Calculations on ZnIn$_{2}$Ga (space group P4/mmm, tetragonal) with r2SCAN yield a real dielectric function ε$_{1}$(633 nm) of -48 and an imaginary permittivity ε″ at 633 nm of 15.

Calculations on Y$_{3}$Fe$_{2}$CoNi$_{6}$ (space group R$\bar{3}$m, rhombohedral) with r2SCAN yield a mass per unit volume of 7.50 g/cc.